First-principles data

Task: estimate the r2SCAN on r2SCAN+rVV10 geometries result for a surface In atom (bonded to 3 P, and to Cl of the adsorbate; 0.2 Å below the adsorbate-free surface's top heavy atom) beside reacted SiH2Cl2 (split into ClH2Si (on P) and Cl (on In)) on bare, unpassivated (110) InP (coverage 0.68 per nm²) (remark: other products may be lower).
Answer: Bader atomic charge q(In) in the electronic ground state 1.10 e and Q_Bader of In (final state, incl. core-hole charge) 1.29 e